r²SCAN gives Pm3OSF5 (Pm) an electron mass (along b) of 0.38 m_e, an electron mass (along a) of 1.1 m_e and an electron mass (normal to the ab plane) of 1.2 m_e. r²SCAN gives TlFr5F6 (C2/m) an electron mass (at 7° from c) of 1.7 m_e, an electron mass (along b) of 2.0 m_e and an electron mass (at 7° from the normal to the bc plane) of 2.6 m_e. r2SCAN+rVV10 gives MoTeS (R3m) an electron mass (in the ab plane) of 0.67 m_e and an electron mass (along c) of 0.56 m_e. r2SCAN+rVV10 gives Mg2Cd2TeSe3 (C2) an electron mass (at 18° from the normal to the ab plane) of 0.17 m_e, an electron mass (along b) of 0.18 m_e and an electron mass (at 18° from a) of 0.18 m_e.